Computed values

vdW-DF3-opt1 predicts that cubic CuZn3O4 (space group Pm-3m) (remark: doubtful: the cell and its end members may not have kept one structure) has an energy of mixing from ZnO and CuO in the Fm-3m structure of 0.362 meV/atom.